Q: What does WC give for AlInP2 [#115] (remark: doubtful: it includes the strain energy of another functional's geometry)?
A: The energy of mixing from AlP and InP in the F-43m structure is 9.988 meV/atom.

Task: estimate the LDA result for AlIn3P4 [#215] (remark: doubtful: it includes the strain energy of another functional's geometry).
Answer: energy of mixing from AlP and InP in the F-43m structure 6.641 meV/atom

Q: What does GGA-PBE give for Al3InP4 [#215]?
A: The energy of mixing from AlP and InP in the F-43m structure is 12.75 meV/atom.